{"compound": "W₃Nb", "space_group": "#40", "method": "DFT (r2SCAN)", "remark": "doubtful", "electronic DOS in a window of about ±0.2 eV centered on the Fermi energy [states/eV per atom]": 0.672}
{"compound": "SrAu₄Ag", "space_group": "#216", "method": "revTPSS", "remark": "doubtful", "electronic DOS in a window of about ±0.2 eV centered on the Fermi energy [states/eV per atom]": 0.402}
{"compound": "Zr₂TiS₂Se₄", "space_group": "#156", "method": "DFT (PBEsol)", "electronic DOS in a window of about ±0.2 eV centered on the Fermi energy [states/eV per atom]": 0.138}
{"compound": "Cu₄Sb", "space_group": "#87", "method": "hybrid DFT (HSE06)", "electronic DOS in a window of about ±0.2 eV centered on the Fermi energy [states/eV per atom]": 0.234}
{"compound": "SnGe", "space_group": "#166", "system": "at 0.5 GPa", "method": "DFT (LDA)", "electronic DOS in a window of about ±0.2 eV centered on the Fermi energy [states/eV per atom]": 0.177, "average vF [10⁵ m/s]": 5.163}
{"compound": "niobium digermanide", "space_group": "#139", "method": "DFT (r2SCAN)", "electronic DOS in a window of about ±0.2 eV centered on the Fermi energy [states/eV per atom]": 0.292, "average vF [10⁵ m/s]": 7.382, "Voigt–Reuss–Hill shear modulus [GPa]": 125.6, "E_Hill [GPa]": 295.7, "elastic stiffness constant C11 [GPa]": 249.3, "elastic stiffness constant C12 [GPa]": 118.2}
{"compound": "ZrCuSi2", "space_group": "P4/nmm", "method": "MS-B86bl", "electronic DOS in a window of about ±0.2 eV centered on the Fermi energy [states/eV per atom]": 0.407}
{"compound": "WC-type molybdenum phosphide", "system": "+4.5% shear strain between [0001] and [11-20]", "method": "HSE12s", "electronic DOS in a window of about ±0.2 eV centered on the Fermi energy [states/eV per atom]": 0.290, "average vF [10⁵ m/s]": 7.783, "strain energy [meV atom⁻¹]": 17.45, "σ_shear [GPa]": 8.872}
{"compound": "WCu5Al4", "space_group": "P4/mmm", "method": "OFR2", "electronic DOS in a window of about ±0.2 eV centered on the Fermi energy [states/eV per atom]": 0.241}
{"compound": "LaRu2GeP", "space_group": "I4mm", "system": "+2% biaxial strain in the (001) plane", "method": "DFT (r2SCAN)", "electronic DOS in a window of about ±0.2 eV centered on the Fermi energy [states/eV per atom]": 0.398, "strain energy [meV atom⁻¹]": 13.19, "half-trace of the in-plane stress tensor (compression negative) [GPa]": 5.876}
{"compound": "PtCuAl₆", "space_group": "#123", "method": "OFR2", "electronic DOS in a window of about ±0.2 eV centered on the Fermi energy [states/eV per atom]": 0.390}
{"compound": "Nb₂Ru₆B", "space_group": "#225", "method": "SCAN+rVV10", "electronic DOS in a window of about ±0.2 eV centered on the Fermi energy [states/eV per atom]": 0.544}